HSE06 (partly with r2SCAN force constants) + T-matrix and Boltzmann transport predicts that a carbon-on-oxygen substitution (C(O)) in corundum (Al2O3) (defect conc. 1E20/cm³, zero charge, 2 unpaired e⁻) (remark: the same calculation in r2SCAN missed its lab check; leaves out scattering by the defect's spin or reorientation) has an avg. phonon-defect scattering rate (ΔIFC only, f = 2 THz) of 0.12 ns⁻¹, an avg. phonon-defect scattering rate (ΔIFC only, f = 3 THz) of 0.69 ns⁻¹, an avg. phonon-defect scattering rate (ΔIFC only, f = 4 THz) of 2.4 ns⁻¹, an avg. phonon-defect scattering rate (ΔIFC only, f = 6 THz) of 25 ns⁻¹, an avg. phonon-defect scattering rate (ΔIFC only, f = 8 THz) of 57 ns⁻¹ and an avg. phonon-defect scattering rate (ΔIFC only, f = 12 THz) of 81 ns⁻¹.

HSE06 (partly with r2SCAN force constants) + T-matrix and Boltzmann transport predicts that Fe on Sn's site in rutile SnO2 in P42/mnm (charge -1, 5 unpaired electrons, no free-carrier scattering, 1e20 defects/cm³) (remark: the same calculation in r2SCAN missed its lab check on dopants that give free carriers; the defect's scattering is probably a little low; leaves out scattering by the defect's spin or reorientation) has an avg. phonon-defect scattering rate (ΔIFC only, f = 1.5 THz) of 0.14 ns⁻¹, an avg. phonon-defect scattering rate (ΔIFC only, f = 2 THz) of 0.50 ns⁻¹, an avg. phonon-defect scattering rate (ΔIFC only, f = 3 THz) of 9.9 ns⁻¹, an avg. phonon-defect scattering rate (ΔIFC only, f = 4 THz) of 33 ns⁻¹, an avg. phonon-defect scattering rate (ΔIFC only, f = 6 THz) of 26 ns⁻¹ and an avg. phonon-defect scattering rate (ΔIFC only, f = 8 THz) of 37 ns⁻¹.

r2SCAN + T-matrix and Boltzmann transport gives a boron interstitial defect (B(i)) in GaInZnO4 in No. 160 (ordered model, q = +3, n_def = 1×10²⁰ cm⁻³, without phonon-carrier scattering) (remark: this method missed its lab check on dopants that give free carriers; the defect's scattering is probably a little low; the real, disordered material conducts heat much less well) an avg. phonon-defect scattering rate (ΔIFC only, f = 0.5 THz) of 0.21 ns⁻¹, an avg. phonon-defect scattering rate (ΔIFC only, f = 1 THz) of 4.7 ns⁻¹, an avg. phonon-defect scattering rate (ΔIFC only, f = 1.5 THz) of 50 ns⁻¹, an avg. phonon-defect scattering rate (ΔIFC only, f = 2 THz) of 190 ns⁻¹, an avg. phonon-defect scattering rate (ΔIFC only, f = 3 THz) of 120 ns⁻¹ and an avg. phonon-defect scattering rate (ΔIFC only, f = 4 THz) of 130 ns⁻¹.

r2SCAN + T-matrix and Boltzmann transport gives an erbium-on-silicon substitution (Er(Si)) in beta-SiC (1 × 10²⁰ cm⁻³ neutral defects, each with 1 unpaired spin) (remark: this method missed its lab check; leaves out scattering by the defect's spin or reorientation) an avg. phonon-defect scattering rate (ΔIFC only, f = 2 THz) of 0.70 ns⁻¹, an avg. phonon-defect scattering rate (ΔIFC only, f = 3 THz) of 4.9 ns⁻¹, an avg. phonon-defect scattering rate (ΔIFC only, f = 4 THz) of 32 ns⁻¹, an avg. phonon-defect scattering rate (ΔIFC only, f = 6 THz) of 230 ns⁻¹, an avg. phonon-defect scattering rate (ΔIFC only, f = 8 THz) of 130 ns⁻¹ and an avg. phonon-defect scattering rate (ΔIFC only, f = 12 THz) of 55 ns⁻¹.

r2SCAN + T-matrix and Boltzmann transport gives an antimony-on-zinc substitution (Sb(Zn)) in sphalerite ZnTe (charge +1, defect conc. 1E20 cm-3, w/o free-carrier scattering) (remark: this method missed its lab check on dopants that give free carriers; the defect's scattering is probably a little low) an avg. phonon-defect scattering rate (ΔIFC only, f = 0.5 THz) of 1.5 ns⁻¹, an avg. phonon-defect scattering rate (ΔIFC only, f = 1 THz) of 170 ns⁻¹, an avg. phonon-defect scattering rate (ΔIFC only, f = 1.5 THz) of 64 ns⁻¹ and an avg. phonon-defect scattering rate (ΔIFC only, f = 2 THz) of 37 ns⁻¹.

PBEsol (partly with r2SCAN force constants) + T-matrix and Boltzmann transport predicts that interstitial Pd in diamond cubic Si in Fd-3m (neutral, 1e20 defects/cm³) (remark: the same calculation in r2SCAN missed its lab check; rough, as an atom is too loosely held to be harmonic) has an avg. phonon-defect scattering rate (ΔIFC only, f = 1 THz) of 0.46 ns⁻¹, an avg. phonon-defect scattering rate (ΔIFC only, f = 1.5 THz) of 3.5 ns⁻¹, an avg. phonon-defect scattering rate (ΔIFC only, f = 2 THz) of 28 ns⁻¹, an avg. phonon-defect scattering rate (ΔIFC only, f = 3 THz) of 130 ns⁻¹, an avg. phonon-defect scattering rate (ΔIFC only, f = 4 THz) of 80 ns⁻¹ and an avg. phonon-defect scattering rate (ΔIFC only, f = 6 THz) of 49 ns⁻¹.

r2SCAN + T-matrix and Boltzmann transport predicts that a hydrogen interstitial defect (H(i)) in B3 AlP (charge -1, defect conc. 1E20 cm-3, w/o free-carrier scattering) (remark: this method missed its lab check on dopants that give free carriers; the defect's scattering is probably a little low) has an avg. phonon-defect scattering rate (ΔIFC only, f = 1 THz) of 0.26 ns⁻¹, an avg. phonon-defect scattering rate (ΔIFC only, f = 1.5 THz) of 2.5 ns⁻¹, an avg. phonon-defect scattering rate (ΔIFC only, f = 2 THz) of 58 ns⁻¹, an avg. phonon-defect scattering rate (ΔIFC only, f = 3 THz) of 88 ns⁻¹, an avg. phonon-defect scattering rate (ΔIFC only, f = 4 THz) of 90 ns⁻¹ and an avg. phonon-defect scattering rate (ΔIFC only, f = 6 THz) of 45 ns⁻¹.

HSE06 (partly with r2SCAN force constants) + T-matrix and Boltzmann transport predicts that a selenium-on-nitrogen substitution (Se(N)) in β-Si3N4 (N 2c site on the threefold axis, -1 charge state, free-carrier scattering neglected, defect concentration 1 × 10²⁰ cm⁻³) (remark: the same calculation in r2SCAN missed its lab check on dopants that give free carriers; the defect's scattering is probably a little low; this method makes the pure crystal's conductivity far too high) has an avg. phonon-defect scattering rate (ΔIFC only, f = 2 THz) of 0.64 ns⁻¹, an avg. phonon-defect scattering rate (ΔIFC only, f = 3 THz) of 8.6 ns⁻¹, an avg. phonon-defect scattering rate (ΔIFC only, f = 4 THz) of 12 ns⁻¹, an avg. phonon-defect scattering rate (ΔIFC only, f = 6 THz) of 150 ns⁻¹, an avg. phonon-defect scattering rate (ΔIFC only, f = 8 THz) of 150 ns⁻¹ and an avg. phonon-defect scattering rate (ΔIFC only, f = 12 THz) of 140 ns⁻¹.

HSE06 (partly with r2SCAN force constants) + T-matrix and Boltzmann transport gives a manganese-on-gallium substitution (Mn(Ga)) in β-Ga2O3 (defect density 1e20 cm⁻³, oct. Ga site, charge state 0, 2S = 4) (remark: the same calculation in r2SCAN missed its lab check; leaves out scattering by the defect's spin or reorientation) an avg. phonon-defect scattering rate (ΔIFC only, f = 1.5 THz) of 1.6 ns⁻¹, an avg. phonon-defect scattering rate (ΔIFC only, f = 2 THz) of 5.6 ns⁻¹, an avg. phonon-defect scattering rate (ΔIFC only, f = 3 THz) of 13 ns⁻¹, an avg. phonon-defect scattering rate (ΔIFC only, f = 4 THz) of 17 ns⁻¹ and an avg. phonon-defect scattering rate (ΔIFC only, f = 6 THz) of 15 ns⁻¹.

PBEsol (partly with r2SCAN force constants) + T-matrix and Boltzmann transport predicts that an oxygen interstitial defect (O(i)) in cubic AlSb (neutral, defect concentration 1 × 10²⁰ cm⁻³) (remark: the same calculation in r2SCAN missed its lab check; from a small supercell, whose images affect the defect strongly; rough, as an atom is too loosely held to be harmonic) has an avg. phonon-defect scattering rate (ΔIFC only, f = 0.5 THz) of 0.029 ns⁻¹, an avg. phonon-defect scattering rate (ΔIFC only, f = 1 THz) of 11 ns⁻¹, an avg. phonon-defect scattering rate (ΔIFC only, f = 1.5 THz) of 45 ns⁻¹, an avg. phonon-defect scattering rate (ΔIFC only, f = 2 THz) of 36 ns⁻¹ and an avg. phonon-defect scattering rate (ΔIFC only, f = 3 THz) of 19 ns⁻¹.

HSE06 (partly with r2SCAN force constants) + T-matrix and Boltzmann transport predicts that a zinc interstitial defect (Zn(i)) in wurtzite GaN in No. 186 (neutral, defect concentration 1 × 10²⁰ cm⁻³) (remark: the same calculation in r2SCAN missed its lab check) has an avg. phonon-defect scattering rate (ΔIFC only, f = 1 THz) of 0.073 ns⁻¹, an avg. phonon-defect scattering rate (ΔIFC only, f = 1.5 THz) of 0.42 ns⁻¹, an avg. phonon-defect scattering rate (ΔIFC only, f = 2 THz) of 1.6 ns⁻¹, an avg. phonon-defect scattering rate (ΔIFC only, f = 3 THz) of 19 ns⁻¹, an avg. phonon-defect scattering rate (ΔIFC only, f = 4 THz) of 120 ns⁻¹ and an avg. phonon-defect scattering rate (ΔIFC only, f = 6 THz) of 110 ns⁻¹.

r2SCAN + T-matrix and Boltzmann transport gives a vanadium-on-zinc substitution in B4 ZnO (q = +1, S = 2/2, without phonon–carrier scattering, n_def = 1×10²⁰ cm⁻³) (remark: this method missed its lab check on dopants that give free carriers; the defect's scattering is probably a little low; leaves out scattering by the defect's spin or reorientation) an avg. phonon-defect scattering rate (ΔIFC only, f = 1.5 THz) of 0.60 ns⁻¹, an avg. phonon-defect scattering rate (ΔIFC only, f = 2 THz) of 1.9 ns⁻¹, an avg. phonon-defect scattering rate (ΔIFC only, f = 3 THz) of 15 ns⁻¹ and an avg. phonon-defect scattering rate (ΔIFC only, f = 4 THz) of 8.6 ns⁻¹.